We ran optB88-vdW on Co4 Mn1 Pd1 in P2/m and found that its calculated bandgap energy is 0.00 eV.